{"compound": "S₂V₃", "system": "atomically thin sheet", "method": "HSE", "electron work function [eV]": 4.24}
{"compound": "FePtSc₂(110)", "space_group": "P4/mmm", "system": "11.2 Å film", "method": "GGA-PBEsol", "electron work function [eV]": 4.00}
{"compound": "Ta3Mo4", "space_group": "I4/mmm", "system": "(001) surface, 11.2 Å film", "method": "optB88-vdW", "electron work function [eV]": 3.67}
{"compound": "Co₂Rh(100)", "space_group": "P4/nmm", "system": "5.2 Å film", "method": "GGA-PBEsol", "electron work function [eV]": 4.66}
{"compound": "Ba₂Bi₃O₂Sr₄(101)", "space_group": "I4/mmm", "system": "9.9 Å film", "method": "r²SCAN", "electron work function [eV]": 2.86}
{"compound": "Sc₄SiZn₃(101̄0)", "space_group": "R3̄m", "system": "6.7 Å film", "method": "GAM", "electron work function [eV]": 3.43}
{"compound": "TaNiP", "space_group": "Pnma", "system": "(010) surface, 3.6 Å film", "method": "r²SCAN+rVV10", "electron work function [eV]": 4.62}
{"compound": "V3C2", "space_group": "R-3c", "system": "(0001) surface, 9.1 Å film", "method": "HSE", "electron work function [eV]": 5.29}
{"compound": "Ni4CuSn", "space_group": "C2/m", "system": "(110) surface, 13.0 Å film", "method": "vdW-DF", "electron work function [eV]": 4.24}
{"compound": "Ca₆GePd₂(101̄0)", "space_group": "P6̄2m", "system": "13.4 Å film", "method": "r²SCAN+SOC", "electron work function [eV]": 2.79}
{"compound": "Ca4Sn2N", "system": "(001) film, about 7 Å thick (on the ordered crystal's own axes), with Mg for the outermost Ca", "method": "r²SCAN", "electron work function [eV]": 4.02}
{"compound": "Ga₂Mg₅Rh₄(001)", "space_group": "P1̄", "system": "7.5 Å film", "method": "optB86b-vdW", "electron work function [eV]": 3.98}
{"compound": "Cr₃VW₂(110)", "space_group": "P4/mmm", "system": "4.2 Å film", "method": "vdW-DF-cx", "electron work function [eV]": 4.51}
{"compound": "GeTiV(101)", "space_group": "P4/nmm", "system": "9.5 Å film", "method": "vdW-DF-cx", "electron work function [eV]": 3.32}
{"compound": "Al₃BaZn", "system": "slab cut parallel to the (100) plane, about 13 Å thick, with Cd for the outermost Zn", "method": "vdW-DF3-opt1", "electron work function [eV]": 3.72}
{"compound": "Co₄Ge₆Ti(100)", "space_group": "I4̄2m", "system": "9.1 Å film", "method": "HSE", "remark": "doubtful", "electron work function [eV]": 4.36}
{"compound": "Sc₂Y₃(001)", "space_group": "C2/c", "system": "8.3 Å film", "method": "HSE", "electron work function [eV]": 3.16}
{"compound": "SbSe₄Ti", "system": "neutral Se monovacancy (V_Se) (next to 1 Sb and 2 Ti) in a sheet, 36-atom cell", "method": "HSE", "electron work function [eV]": 5.47}
{"compound": "CHf₃N₂Nb(010)", "space_group": "Imm2", "system": "11.3 Å film", "method": "HSE", "electron work function [eV]": 3.07}
{"compound": "CoIr(001)", "space_group": "I4₁/amd", "system": "7.4 Å film", "method": "r²SCAN", "remark": "doubtful", "electron work function [eV]": 5.06}
{"compound": "BaCoSi2", "space_group": "Pmmn", "system": "(100) surface, 3.9 Å film", "method": "r²SCAN+rVV10", "electron work function [eV]": 2.41}
{"compound": "Hf3ZrIn3", "space_group": "P63/m", "system": "(0001) surface, 7.5 Å film", "method": "HISS", "electron work function [eV]": 4.23}
{"compound": "Fe₃SiV₂(101̄0)", "space_group": "P6₃/mmc", "system": "12.0 Å film", "method": "r²SCAN", "remark": "doubtful", "electron work function [eV]": 4.50}
{"compound": "NbRbS₃(010)", "space_group": "Cmc2₁", "system": "12.2 Å film", "method": "GGA-PBEsol", "remark": "doubtful", "electron work function [eV]": 4.56}